Simulation summary

Sn4Cd4S4Te3Se (space group Fmm2); LDA (remark: doubtful: it includes the strain energy of another functional's geometry); formation energy per atom: -0.45 eV per atom
tetragonal Al5 Ni1 Y1 (space group P4/mmm); PBEsol; formation energy per atom: -0.47 eV per atom
triclinic ordered ZnAs1.75P0.25 (space group P1); r²SCAN; formation energy per atom: -0.23 eV per atom
MoWPt4 (space group Pmmn); rSCAN (remark: doubtful: it includes the strain energy of another functional's geometry); formation energy per atom: -0.36 eV per atom
monoclinic Bi1 In3 S1 Se1 Te4 (space group Cm); LDA; formation energy per atom: -0.32 eV per atom
chalcopyrite CdGeAs2 (space group I-42d); PBEsol; formation energy per atom: -0.06 eV per atom; vs lab value: formation enthalpy = -64.8 kJ/mol
monoclinic Fe1 N2 Sr1 (space group P21/c); HSE06 (remark: doubtful: it includes the strain energy of another functional's geometry); formation energy per atom: -0.06 eV per atom
Mg4Pt2PdAg (space group R-3m); PBEsol; formation energy per atom: -0.65 eV per atom
tetragonal Bi2 Cu2 O2 S1 Se1 (space group P4mm); r²SCAN+D3(BJ); formation energy per atom: -0.78 eV per atom
tetragonal Ag1 Au4 (space group I4/m); HSE06; formation energy per atom: -0.03 eV per atom
rhombohedral Co3 Ni1 O8 (space group R-3m), two-dimensional (2D) nanosheet, 1 layer; r²SCAN+rVV10; formation energy per atom: -0.95 eV per atom
HHgOF (space group Pmn21); SevenNet-0+D3(BJ) (machine-learned potential); formation energy per atom: -1.08 eV per atom
monoclinic S2 Se4 Sn2 Ta1 (space group C2/m); SG4 (remark: doubtful: it includes the strain energy of another functional's geometry); formation energy per atom: -0.50 eV per atom
B4PAsSb2 (space group R3m); LDA (remark: doubtful: it includes the strain energy of another functional's geometry); formation energy per atom: 0.17 eV per atom
MgMn2Cl6 (space group C2/m), sheet, 1 layer; r²SCAN+rVV10 (remark: not the ground state); formation energy per atom: -1.82 eV per atom
tetragonal Mo1 Sb1 Ti2 (space group P4/mmm); HSE06 (remark: doubtful: it includes the strain energy of another functional's geometry); formation energy per atom: -0.40 eV per atom
tetragonal Bi1 Nb4 Sb3 Si4 (space group I4mm); r²SCAN; formation energy per atom: -0.39 eV per atom
monoclinic O3 Sn1 Ta1 (space group C2); r²SCAN; formation energy per atom: -2.36 eV per atom
Pd4As (space group P-421c); r²SCAN+SOC (remark: doubtful: it includes the strain energy of another functional's geometry); formation energy per atom: -0.30 eV per atom
orthorhombic Au1 Ba1 Lu1 Te3 (space group Cmcm); SevenNet-l3i5 (machine-learned potential); formation energy per atom: -1.21 eV per atom
Cs3RbPd2Se4 (space group Cm); vdW-DF-cx (remark: doubtful: it includes the strain energy of another functional's geometry); formation energy per atom: -0.92 eV per atom
tetragonal In3 La1 Y2 (space group P4/mmm); r²SCAN; formation energy per atom: -0.64 eV per atom
monoclinic ordered Hg0.25Mg0.625Cd0.125Te (space group Pm); r²SCAN; formation energy per atom: -0.77 eV per atom
rhombohedral C8 Si7 Ta1 (space group R3m); BEEF-vdW (remark: doubtful: it includes the strain energy of another functional's geometry); formation energy per atom: -0.18 eV per atom
ZrSn3S7Se (space group Pm); r²SCAN+D3(BJ); formation energy per atom: -0.85 eV per atom
hexagonal Ag1 C2 Nb4 Sn1 (space group P-6m2); HSE06 (remark: doubtful: it includes the strain energy of another functional's geometry); formation energy per atom: -0.43 eV per atom
tetragonal Au1 Mg1 Sc2 (space group P4/mmm); vdW-DF-C09; formation energy per atom: -0.44 eV per atom
orthorhombic Cd2 Ga1 N1 O2 (space group Cmc21); PBEsol; formation energy per atom: -0.90 eV per atom
hexagonal Au1 Cu2 Mg3 Y3 (space group P-62m); PET-OMAD-S (machine-learned potential); formation energy per atom: -0.36 eV per atom
V6Mo5In (space group Immm); SevenNet-l3i5 (machine-learned potential); formation energy per atom: -0.05 eV per atom
SrMg2I6 (space group C2/m), sheet, 1 layer; SevenNet-l3i5+D3(BJ) (machine-learned potential); formation energy per atom: -1.49 eV per atom
Ti4Pd4Zn (space group I4/mmm); LDA (remark: doubtful: it includes the strain energy of another functional's geometry); formation energy per atom: -0.48 eV per atom